First-principles data

SiO2 (P6222), +2.4% uniaxial strain along [0001]; HSE06 hybrid DFT; mean transverse strain -0.978 %
tetragonal MnSn2 (No. 140), uniaxially strained by +2.4% along [001]; DFT (PBEsol); mean transverse strain -0.488 %
trigonal ZrSn2PtS8 (No. 156), uniaxially strained by +2% along [1-100]; r2SCAN+rVV10; mean transverse strain -0.572 %
trigonal Cd4HgZnTe6 (No. 156), uniaxially strained by +1% along [0001]; HSE06 hybrid DFT; mean transverse strain -0.271 %
tetragonal Nb8V (No. 139), uniaxially strained by -2.4% along [001]; r2SCAN meta-GGA; mean transverse strain 0.897 %
hexagonal VSi2, uniaxially strained by -1% along [0001]; r2SCAN meta-GGA; mean transverse strain 0.168 %
trigonal Hf3Ta2WN6 (No. 156), uniaxially strained by +1.5% along [11-20]; r2SCAN meta-GGA; mean transverse strain -0.384 %
delta-WN (No. 187), uniaxially strained by +4.5% along [0001]; r2SCAN meta-GGA; mean transverse strain -1.292 %
rhombohedral Ga5Al2As5Sb2 (No. 160), uniaxially strained by +4.5% along [0001]; r2SCAN meta-GGA; mean transverse strain -0.733 %
trigonal Ta2VSnSe8 (No. 156), uniaxially strained by -3% along [11-20]; r2SCAN+rVV10; mean transverse strain 0.797 %
hexagonal Ti4NiGaN2 (No. 187), uniaxially strained by -0.5% along [1-100]; r2SCAN meta-GGA; mean transverse strain 0.149 %
tetragonal CsIn3 (No. 119), uniaxially strained by -1.5% along [001]; HSE06 hybrid DFT; mean transverse strain 0.228 %
tetragonal rutile VO2, uniaxially strained by +3% along [110]; r2SCAN meta-GGA; mean transverse strain -0.350 %
CaMgGe (P-62m), +1.6% uniaxial strain along [0001]; r2SCAN meta-GGA; mean transverse strain -0.283 %
rhombohedral CdSc2SnO6 (No. 146), uniaxially strained by +1% along [0001]; r2SCAN meta-GGA; mean transverse strain -0.255 %
tetragonal ordered In0.875Ga0.125Sb (No. 115), uniaxially strained by -1.6% along [110]; r2SCAN meta-GGA; mean transverse strain 0.583 %
trigonal TiMoS2Se2 (No. 156), uniaxially strained by +3% along [11-20]; r2SCAN+D3(BJ); mean transverse strain -0.709 %
hexagonal Hf2RuAl3 (No. 194), uniaxially strained by +3.6% along [11-20]; r2SCAN meta-GGA; mean transverse strain -0.856 %
C40 TiSi2 (P6222), +1% uniaxial strain along [1-100]; r2SCAN meta-GGA; mean transverse strain -0.113 %
FeZnPb2O6 (R3), +3% uniaxial strain along [0001]; r2SCAN meta-GGA; mean transverse strain -0.935 %
trigonal Hg5ZnS2Te4 (No. 156), uniaxially strained by -1% along [1-100]; r2SCAN meta-GGA; mean transverse strain 0.356 %
trigonal Hf2Ni3CuGa2 (No. 156), uniaxially strained by -1.5% along [0001]; r2SCAN meta-GGA; mean transverse strain 0.367 %
trigonal RuCo6Ag3 (No. 156), uniaxially strained by +2.4% along [1-100]; DFT (PBEsol); mean transverse strain -0.707 %
Zr5Al3 (I4/mcm), -0.75% uniaxial strain along [001]; r2SCAN meta-GGA; mean transverse strain 0.170 %